Computed values

At the r2SCAN+SOC level, CaInSn4 (Immm) (remark: doubtful: it includes the strain energy of another functional's geometry) shows a formation energy per atom of -0.2 eV atom⁻¹.

At the MACE-MPA-0 (machine-learned potential) level, Pb7S2Se2Te3 (R-3m) shows a formation energy per atom of -0.5 eV atom⁻¹.